Simulation summary

| compound | system | theory | eQV_zz/h for ³⁵Cl [MHz] | Voronoi spin population of the atom [electrons] |
|---|---|---|---|---|
| 4H-SiC | complex formed by a chlorine-for-carbon substitution and a titanium-for-silicon substitution, 4H polytype, charge +2, spin 1/2, on the quasi-cubic site of C and the quasi-cubic site of Si, about Cs symmetry, nucleus: Cl with 3 Si at 2.28 to 2.31 Å and 1 Ti at 2.42 Å, part of the defect, 2.42 Å from the atom with the most spin | r2SCAN on HSE06 geometries | 7.16 | 0.034 |